Au2S3Si (Cc, no. 9)
functional: PET-OMat-S (machine-learned potential)
incompressibility: 16 GPa

Al3As2Sb (Cm, no. 8)
functional: PET-OMAD-S (machine-learned potential)
incompressibility: 60 GPa

Pt2Ni2GeSi3 (Pm)
functional: PET-OMat-S (machine-learned potential)
incompressibility: 160 GPa

Al3PAs2 (Cc)
functional: GFN1-xTB (tight binding)
incompressibility: 69 GPa